First-principles data

Si dangling bond (backed by one Ge, one O and one Si) with Sb in place of the Si near the interface of SiO2 on Si0.5Ge0.5(001) strained to Si, in the Si₀.₅Ge₀.₅, 0.7 Å away from interface 2 by HISS (remark: one site in one model; shallow levels aren't counted) -> stable charge state q for EF anywhere in the Si₀.₅Ge₀.₅ band gap 0.00 e